r²SCAN run on W7Mo5 (space group C2/m) finished: bare conduction-electron plasma energy Ep = 7.36 eV, energy of the lowest-lying plasmon = 10.67 eV, absorptance averaged over the solar spectrum in the opaque limit = 37 %, VLT (10 nm film) = 16 %, width of the energy range where the principal components of Re ε differ in sign = 0.00 eV, mean ε2 over 800–2500 nm (interband only, no Drude term) = 21
r²SCAN run on Ni6Si2B (space group P-62m) finished: bare conduction-electron plasma energy Ep = 4.23 eV, unscreened plasma energy (minimum over polarisation directions) = 3.66 eV, absorptance averaged over the solar spectrum in the opaque limit = 46 %, VLT (10 nm film) = 23 %, mean ε2 over 800–2500 nm (interband only, no Drude term) = 24
r²SCAN run on BaRh2Zn5 (space group Immm) finished: bare conduction-electron plasma energy Ep = 4.34 eV, unscreened plasma energy (minimum over polarisation directions) = 3.41 eV, energy of the lowest-lying plasmon = 10.92 eV, −Re(ε)/Im(ε) at a wavelength of 633 nm = 0.67, absorptance averaged over the solar spectrum in the opaque limit = 37 %, VLT (10 nm film) = 34 %
r²SCAN run on Fe5Ir3 (space group Cmmm) finished: bare conduction-electron plasma energy Ep = 4.66 eV, unscreened plasma energy (minimum over polarisation directions) = 4.56 eV, energy of the lowest-lying plasmon = 21.28 eV, absorptance averaged over the solar spectrum in the opaque limit = 40 %, VLT (10 nm film) = 22 %, width of the energy range where the principal components of Re ε differ in sign = 0.00 eV
r²SCAN run on Nb4NiP (space group P4/mcc) finished: bare conduction-electron plasma energy Ep = 2.94 eV, unscreened plasma energy (minimum over polarisation directions) = 2.60 eV, energy of the lowest-lying plasmon = 20.07 eV, absorptance averaged over the solar spectrum in the opaque limit = 38 %, VLT (10 nm film) = 14 %, width of the energy range where the principal components of Re ε differ in sign = 0.00 eV
r²SCAN run on HfIrZn (space group Cmcm) finished: bare conduction-electron plasma energy Ep = 5.12 eV, unscreened plasma energy (minimum over polarisation directions) = 3.56 eV, energy of the lowest-lying plasmon = 14.19 eV, absorptance averaged over the solar spectrum in the opaque limit = 47 %, VLT (10 nm film) = 34 %, width of the energy range where the principal components of Re ε differ in sign = 0.00 eV
r²SCAN run on Sc3Cu2Al7 (space group R-3m) finished: bare conduction-electron plasma energy Ep = 3.72 eV, unscreened plasma energy (minimum over polarisation directions) = 3.51 eV, energy of the lowest-lying plasmon = 15.24 eV, absorptance averaged over the solar spectrum in the opaque limit = 41 %, VLT (10 nm film) = 17 %, width of the energy range where the principal components of Re ε differ in sign = 0.00 eV
r²SCAN run on ScSe (space group P63/mmc) finished: bare conduction-electron plasma energy Ep = 3.59 eV, unscreened plasma energy (minimum over polarisation directions) = 3.13 eV, energy of the lowest-lying plasmon = 2.53 eV, photon-energy span of the clear window above the plasmon = 0.00 eV, −Re(ε)/Im(ε) at a wavelength of 633 nm = 0.58, absorptance averaged over the solar spectrum in the opaque limit = 53 %
r²SCAN run on Y4NiZn (space group F-43m) finished: bare conduction-electron plasma energy Ep = 1.71 eV, energy of the lowest-lying plasmon = 12.68 eV, absorptance averaged over the solar spectrum in the opaque limit = 42 %, VLT (10 nm film) = 22 %, mean ε2 over 800–2500 nm (interband only, no Drude term) = 35
r²SCAN run on HfTi3CN3 (space group Pm-3m) finished: bare conduction-electron plasma energy Ep = 6.45 eV, energy of the lowest-lying plasmon = 15.32 eV, −Re(ε)/Im(ε) at a wavelength of 633 nm = 0.84, absorptance averaged over the solar spectrum in the opaque limit = 36 %, VLT (10 nm film) = 63 %, mean ε2 over 800–2500 nm (interband only, no Drude term) = 13
r²SCAN run on BaSrZnGa (space group F-43m) finished: bare conduction-electron plasma energy Ep = 4.26 eV, energy of the lowest-lying plasmon = 9.32 eV, −Re(ε)/Im(ε) at a wavelength of 633 nm = 0.43, absorptance averaged over the solar spectrum in the opaque limit = 36 %, VLT (10 nm film) = 29 %, mean ε2 over 800–2500 nm (interband only, no Drude term) = 30
r²SCAN run on TiRhIr2 (space group P4/mmm) finished: bare conduction-electron plasma energy Ep = 6.14 eV, unscreened plasma energy (minimum over polarisation directions) = 5.60 eV, energy of the lowest-lying plasmon = 12.08 eV, absorptance averaged over the solar spectrum in the opaque limit = 35 %, VLT (10 nm film) = 8 %, width of the energy range where the principal components of Re ε differ in sign = 0.00 eV